## a-InGaZnO4 model prepared by cooling at 270 K/ps, In atom (bonded to 6 O; 3.91 Å from the defect) at an O vacancy holding one H (charge +1; as H on metal; the missing O was bonded to 2 In and 1 Ga; nearest metals Ga at 1.9 Å, In at 2.1 Å, In at 2.5 Å, Ga at 3.5 Å and In at 3.5 Å)
r2SCAN results
remark: not checked against measurements; a learned potential made the glass; without the cell's charged background, about 0.2 eV higher per unit of positive charge; with the core hole its sign may differ
initial-state contribution to the In 1s binding energy shift from the average over In atoms in the defect-free film: 0.01 eV
initial-state contribution to the In 1s binding energy shift, referenced to the same atom with no defect present: -0.03 eV